Computed values

Crystal & Symmetry & System & Functional & Remark & Result & measured \\
\hline
SrTlAlSe4 & P4/nbm & - & MACE-MPA-0 (machine-learned potential) & - & incompressibility 28 GPa & - \\
W2MnPtNi2 & P4mm & +1.6% biaxial strain in the (100) plane, other dimensions held & HSE06 & - & near-Fermi-level density of states (DOS, window half-width ≈ 0.4 eV) 0.431 states/eV per atom; spin polarisation near the Fermi level 4.26 %; maximum spin magnetic moment on a single atom 4.091 μ_B & - \\
IrNi$_7$ & P4/mmm, tetragonal & - & HSE06 & doubtful: it includes the strain energy of another functional's geometry & formation energy from the elements 0.05 eV/atom & - \\
Cu$_3$Co & Cmmm, orthorhombic & - & EAM (force field) & - & cell volume per atom 11.6 A^3/atom & - \\
GeS$_2$ & P4$_2$/nmc, tetragonal & +2% uniaxial strain along [001] & rVV10 & - & calculated VBM–CBM gap 0.78 eV & unstrained GeS2 (phase not stated): band gap 3.4 eV \\
Ir$_{10}$TiTa & Pmmm, orthorhombic & +2% biaxial strain in the (001) plane & r2SCAN & - & calculated VBM–CBM gap 0.00 eV & - \\
Rh$_3$NiTa$_{12}$ & Fm$\bar{3}$, cubic & - & r2SCAN & - & ρ$_{calc}$ 15.65 g/cm³; mean NN distance 2.636 Å; unit cell dimension a 10.25 Å; average Ni-site bond length (12 nearest neighbors) 2.852 Å & - \\
Ni$_9$PtPd$_2$ & P4/mmm, tetragonal & - & PBEsol & - & ρ$_{calc}$ 11.19 g/cm³; mean NN distance 2.537 Å; unit cell dimension a 3.590 Å; c 10.78 Å; average Pd-site bond length (12 nearest neighbors) 2.539 Å & - \\
GaAlAg$_2$GeO$_6$ & C2, monoclinic & - & LDA & - & calculated lowest direct bandgap 1.282 eV & - \\
Be$_5$Cd$_3$S$_4$Se$_4$ & P3m1, trigonal & at 12 GPa & r²SCAN+D4 & - & hole eff. mass (directional harmonic avg.) 0.419 m₀ & - \\
V$_5$Zr$_4$ & I4/mmm, tetragonal & spins alternating (001) planes & PBEsol & - & magnetic moment 0.00 μB per atom & - \\
Al$_3$CoTi$_4$ & Cm, monoclinic & - & HISS & - & calculated VBM–CBM gap 0.00 eV & - \\